Pt2S2SeTe (P3m1), Cl substituting for Te (site 2 of 2), 1 in 6
functional: r2SCAN+rVV10
D(E) averaged from about 0.4 eV below to about 0.4 eV above EF: 0.249 states/eV per atom

L1₂-ordered Pt₃Ag, platinum-site gallium, 8.33% Ga substitution
functional: DFT-LDA
D(E) averaged from about 0.4 eV below to about 0.4 eV above EF: 0.844 states/eV per atom

IrCo3Si2 (Pmc21), neutral Si-on-Ir antisite, 24-atom cell
functional: r2SCAN+rVV10
D(E) averaged from about 0.4 eV below to about 0.4 eV above EF: 0.512 states/eV per atom
spin polarization near the Fermi level: -25.02 %
M_tot per cell: 7.7 Bohr magnetons
largest atomic spin magnetic moment: 1.331 Bohr magnetons

Nb₂W₂S₇Te (P3m1)
functional: HSE06+D3(BJ)
D(E) averaged from about 0.4 eV below to about 0.4 eV above EF: 0.311 states/eV per atom
polycrystalline shear modulus in the Voigt-Reuss-Hill approximation: 29.30 GPa
VRH-averaged elastic modulus E: 77.15 GPa
elastic stiffness constant C11: 169.1 GPa
elastic stiffness constant C12: 93.93 GPa
elastic stiffness constant C13: 19.41 GPa

CoPt2Al4 (R-3m), neutral Pt vacancy, 28-atom cell
functional: rVV10
D(E) averaged from about 0.4 eV below to about 0.4 eV above EF: 0.283 states/eV per atom

YNb₂Fe₂ (I4/mmm), neutral niobium-on-iron antisite defect, 25-site supercell
functional: r2SCAN+rVV10
D(E) averaged from about 0.4 eV below to about 0.4 eV above EF: 0.773 states/eV per atom

MgHf12Al3 (P4/mmm), neutral Hf interstitial, 32-atom cell
functional: DFT (PBEsol)
D(E) averaged from about 0.4 eV below to about 0.4 eV above EF: 0.871 states/eV per atom

CoSiGe (F4̄3m)
functional: HSE06 hybrid DFT
D(E) averaged from about 0.4 eV below to about 0.4 eV above EF: 0.260 states/eV per atom

Sr2Pd4SnSb3 (P-4m2), neutral O interstitial, 30-atom cell
functional: MS-B86bl
D(E) averaged from about 0.4 eV below to about 0.4 eV above EF: 0.448 states/eV per atom

TaSi₂ (P3₂12), tantalum-site lithium, 1 out of 9
functional: r2SCAN meta-GGA
D(E) averaged from about 0.4 eV below to about 0.4 eV above EF: 0.259 states/eV per atom

La₂Pd₄Zn₃In (P4̄m2), neutral vacant palladium site (site 2 of 3), 30-site supercell
functional: DFT (PBEsol)
D(E) averaged from about 0.4 eV below to about 0.4 eV above EF: 0.584 states/eV per atom

ZrTa₅Ru₆ (P2/m)
functional: HSE06 hybrid DFT
D(E) averaged from about 0.4 eV below to about 0.4 eV above EF: 0.467 states/eV per atom

Ti₃MoCo₂SiGe₂ (Pm)
functional: DFT-LDA
D(E) averaged from about 0.4 eV below to about 0.4 eV above EF: 0.625 states/eV per atom

LaIrSiP (P4/nmm), Cu substituting for Ir, 1 in 8
functional: MS1
D(E) averaged from about 0.4 eV below to about 0.4 eV above EF: 0.370 states/eV per atom

Ba2Zn7Al (P-4m2)
functional: v2-sregTM
D(E) averaged from about 0.4 eV below to about 0.4 eV above EF: 0.610 states/eV per atom

NaBa₂Ta₃O₉ (P3̄m1), neutral vacant tantalum site (site 1 of 2), 30-site supercell
functional: rev-vdW-DF2
D(E) averaged from about 0.4 eV below to about 0.4 eV above EF: 0.436 states/eV per atom